First-principles data

* a bilayer of SnSSe (S-Sn-Se from the bottom) with its upper layer shifted 7/12 of the cell's long diagonal from AbC CbA stacking, sites lettered from the bottom, anions in capitals, AbC AcB is at 1/3: r2SCAN+rVV10 (remark: not checked against measurements) energy referenced to the AbC AcB stacking order 6.24 meV per unit cell, distance from the top atomic plane of the lower layer to the bottom atomic plane of the upper layer 3.157 Å, dipole potential step (upper vacuum relative to lower vacuum) 538.8 mV
* a bilayer of PtSSe (Se-Pt-S from the bottom) on PtS2 in AbC CbA stacking, sites lettered from the bottom, anions in capitals, strained to a common lattice: HSE06-D3(BJ) on r2SCAN+rVV10 geometries (remark: not checked against measurements; sensitive to the layer spacing, which this method didn't relax) energy referenced to the AbC AcB stacking order 181.86 meV per unit cell
* ZrSSe (S-Zr-Se from the bottom) on SnSe2 bilayer midway between AbC AcB and AbC BaC stacking, sites labeled bottom to top, uppercase for anions and lowercase for cations, strained to the same lattice parameter: r2SCAN+rVV10 (remark: not checked against measurements) energy referenced to the AbC AcB stacking order 7.86 meV per unit cell, distance from the top atomic plane of the lower layer to the bottom atomic plane of the upper layer 3.217 Å, dipole potential step (upper vacuum relative to lower vacuum) -120.4 mV
* a bilayer of HfSSe (S-Hf-Se from the bottom) on ZrS2 midway between AbC AcB and AbC BaC stacking, sites lettered from the bottom, anions in capitals, strained to a common lattice: rev-vdW-DF2 (remark: not checked against measurements; sensitive to the choice of valence shells) energy referenced to the AbC AcB stacking order 12.50 meV per unit cell, distance from the top atomic plane of the lower layer to the bottom atomic plane of the upper layer 3.087 Å
* heterobilayer of PtSSe over HfS2, stacked AbC BaC, with atomic planes S, Pt, Se from the bottom up in the upper layer, sites labeled bottom to top, uppercase for anions and lowercase for cations, strained to the same lattice parameter: LDA (remark: not checked against measurements) energy referenced to the AbC AcB stacking order 12.04 meV per unit cell, distance from the top atomic plane of the lower layer to the bottom atomic plane of the upper layer 2.801 Å, dipole potential step (upper vacuum relative to lower vacuum) 419.7 mV, in-plane rigid-layer mode frequency 14.7 cm^-1, layer-breathing mode (LBM) frequency for rigid layers 28.7 cm^-1